When SrLaO4 [Cm] is calculated with HSEsol, the volume is 16 Å³ per atom. When C2 Si1 Ta2 V1 [I4mm, No. 107] is calculated with MACE-MPA-0 (machine-learned potential), the formation energy is -0.2 eV per atom.